Formula & Space group & Method & Remark & Net magnetic moment [μB per atom] \\
\hline
RuCo5Ni & Cm & vdW-DF-cx & - & 1.15 \\
BaYCuCoO5 & P4mm & DFT (PBEsol) & doubtful & 0.02 \\
Pt$_2$Co$_3$Mn$_3$ & P4mm & DFT-LDA & not the ground state & 2.00 \\
Fe2Pt3Co3 & P4mm & DFT (PBEsol) & - & 1.42 \\